Formula & Space group & Case & Method & Remark & Result \\
\hline
amorphous Al2O3 with 7.2 F per nm² & - & Ga atom (bonded to 3 C, and to O of the surface) of intact adsorbed GaEt3, coverage 0.90 per nm² & r2SCAN on r2SCAN+rVV10 geometries & one small patch, and a learned potential made the glass; the surface is metastable, as it has a lower form; a bond of the surface opens & ground-state Bader charge of Ga 1.29 e; Bader atomic charge q(Ga) in the core-hole final state, hole charge counted 1.54 e; Bader electron gain ΔN of the adsorbate in response to core ionization (overestimates the transferred charge) 0.15 \\
homogeneous gas-phase silylation step Al(CH3)2Cl + Si2Cl6 → Al(SiCl3)(CH3)Cl + SiCl3CH3 & - & - & ωB97X-D3(BJ) & - & activation entropy at 298 K and 1 bar relative to the separated reactants on the singlet surface -212.5 J/(mol K); ZPE correction to the singlet barrier height measured from the isolated reactants 7.3 kJ mol⁻¹ \\
amorphous Ga-Zn oxide (Ga:Zn = 1:1) & - & O atom (neighbours Ga at 1.85 Å (which has 4 O), Ga at 1.86 Å (5 O), Zn at 2.00 Å (4 O); 1.65 Å from the defect) at an O vacancy (charge +2; the missing O was bonded to 2 Ga and 1 Zn; nearest metals Zn at 1.8 Å, Ga at 2.0 Å, Ga at 2.4 Å, Ga at 3.0 Å and Zn at 3.2 Å), 1 eV broadening, energy scale calibrated to ZnO's measured peak & r2SCAN with half a core hole & not checked against measurements; a learned potential made the glass & O K-edge XANES peak height (absolute cross section, peak 1 of 3) 1.23 Mb; X-ray absorption cross-section σ at the 2nd of 3 O K-edge peaks 1.02 Mb; photoabsorption cross-section σ at the 3rd of 3 O K-edge peaks 0.68 Mb \\
cubic Y2O3 & Ia-3 & Zr–Zr complex (Zr_Y–Zr_Y), charge 0, on the Y site with 6 O at 2.25 to 2.33 Å, atom: O with 2 Zr at 2.15 Å and 2 Y at 2.26 to 2.33 Å, 2.2 Å from the defect & HSE06 ΔSCF on r2SCAN geometries & such values missed their lab check & O 1s BE shift vs. pristine crystal 0.39 eV \\
H at an O vacancy near the interface of HfO2/SiO2 on Si(001) (structural model 2) & - & 0.8 Å into the amorphous SiO2 from interface 1, the upper (001) face of Si against SiO2 & r2SCAN meta-GGA & one site in one model; shallow levels aren't counted; the passivant doesn't stay bonded at the defect; its depth differs with its charge & energetically favored charge state with EF at the VBM of silicon 1 e; stable charge state with the Fermi level at the conduction band minimum of Si -1 e \\
amorphous In-Ga-Zn-O (In:Ga:Zn = 1:3:2) & - & Zn atom (bonded to 4 O; 2.77 Å from the defect) at an O vacancy with one H 3.9 Å away (charge -1; as H on metal; the missing O was bonded to 1 Ga and 3 Zn; the metals nearest to the vacant site are Ga at 1.6 Å, Zn at 1.6 Å, Ga at 2.0 Å, Ga at 3.2 Å and Ga at 3.3 Å) & HSE06 on r2SCAN geometries & such values missed their lab check; a learned potential made the glass; it may ionize in a larger cell; metals trap two of the electrons, and in HSE06 such forms are almost never as stable as charge +1 & nuclear quadrupole coupling constant C_Q of ⁶⁷Zn -22.4 MHz \\
bare m-HfO2(001) surface & - & ordered monolayer of the carboxylic acid C7HF5O2 (R-COOH → RCOO* + H*, R = pentafluorophenyl, H* on a surface anion), 1.9 molecules per nm², 1 per cell & BEEF-vdW on rev-vdW-DF2 geometries & this kind of calculation missed its lab check; such changes were mostly too negative; the surface may rebuild to a lower form; the reference surface relaxed to a lower form & ΔWF upon coating (vacuum-level offset, band bending not included) -0.91 eV \\
single zinc adatom at an A-type step, with its square microfacet, on Re(0001) & - & - & DFT (PBEsol) & the same calculation in r2SCAN+rVV10 missed its lab check on metal adatoms & E_ads(step foot) relative to the gas-phase atom (negative = exothermic) -2.483 eV \\
cubic RuSi & Pm-3m & Sb diffusion by exchange with a vacancy, starting from Sb on Ru's site and a vacancy of Ru, whose lowest pair has Sb moved to Si's site & optB86b-vdW on r2SCAN geometries & not checked against measurements; may not be converged with the cell's size; the host rearranges differently round the pair and the lone vacancy & binding energy of the solute–vacancy pair (positive values mean binding) 0.64 eV \\
hexagonal Ru & P63/mmc & interstitial H paired with Ti substituting for Ru, 96-site supercell & PBEsol on rescaled r2SCAN geometries & not checked against measurements; only an order of magnitude, with no vibrational entropy & log₁₀ Keq for the pairing reaction X + Y ⇌ XY at 100 °C (dilute limit, concentrations normalized per host atom) 3.0; log₁₀ Keq for the pairing reaction X + Y ⇌ XY at 400 °C (dilute limit, concentrations normalized per host atom) 2.1 \\
a free-standing (101) film of 6 cation layers cut from tetragonal (P42/nmc) ZrO2 & - & indexed on a 3.6 × 3.6 × 5.2 Å cell, bare, doped with 2 Dy for Zr and 1 O vacancy per 45 Å² cell, dopants in the second cation layer & r2SCAN on r2SCAN+rVV10 geometries & not checked against measurements & incorporation energy per Dy dopant from C-type Dy2O3, with monoclinic ZrO2 as by-product -0.584 eV per Dy; doping-induced shift of the dopant-side vacuum level relative to the far-side vacuum level -1.02 eV \\
monoclinic InGaZnO4 & P2/m & Li–Li complex (Li_Zn–Li_Zn), Ga and Zn ordered in rows, charge -1, spin 1/2, about Cs symmetry, nucleus: Li with 4 O at 1.95 to 2.01 Å, part of the defect, 2.01 Å from the atom with the most spin, mean of 2 alike & r2SCAN on HSE06 geometries & - & ⁷Li isotropic hyperfine coupling constant -2.84 MHz; dipolar HFCC A_dip of ⁷Li (A∥ = A_iso + 2A_dip) 2.46 MHz; ⁷Li quadrupolar coupling constant CQ -0.08 MHz; spin-up minus spin-down electron count in the atom's Voronoi cell -0.005 electrons \\
amorphous In-Zn oxide (In:Zn = 1:3) & - & Zn atom (bonded to 3 O and 1 H; to 4 O without the defect; 1.68 Å from the defect) at interstitial H (charge -1; as H on metal; nearest metals Zn at 1.6 Å, Zn at 1.7 Å, Zn at 2.7 Å, In at 2.9 Å and Zn at 3.2 Å) & HSE06 on r2SCAN geometries & such values missed their lab check; a learned potential made the glass; usually not the lowest form at this charge; includes a lasting rearrangement of the glass & nuclear quadrupole coupling constant C_Q of ⁶⁷Zn 51.2 MHz \\
β-Ga2O3 & C2/m & Ca–Be complex (Ca_Ga–Be_Ga), in its lowest form at each charge & DD-r2SCAN & not checked against measurements & acceptor ionization energy (0/-) 1.95 eV; ∂(ε(0/-1) − E_VBM)/∂P -13 meV/GPa; d(EC − ET)/dp, 0/-1 level 58 meV/GPa \\
F⁻-induced Si–O bond scission in the SiO2 model cluster SiF3-OSiH3 in water & - & 4 further explicit waters, etchant at 1 mol/L, associative path & ωB97M-V/SMD//B3LYP-D4 & this method missed its lab check; no saddle was found, so a constrained structure stands in for it & electronic energy change from the separated reactants to the first transition state (forming the Si-F bond) -32.3 kJ mol⁻¹ \\
wurtzite AlN with 25% Sr and 25% Ge on the cation sublattice & - & stress-free, one quasi-random Al24Sr12Ge12N48 cell, single domain & DFT (PBEsol) & not checked against measurements & elastic stiffness coefficient c11 (Voigt notation) 221 GPa; elastic stiffness coefficient c12 (Voigt notation) 109 GPa; elastic stiffness coefficient c13 (Voigt notation) 84 GPa; elastic stiffness coefficient c33 (Voigt notation) 234 GPa; elastic stiffness coefficient c44 (Voigt notation) 65 GPa \\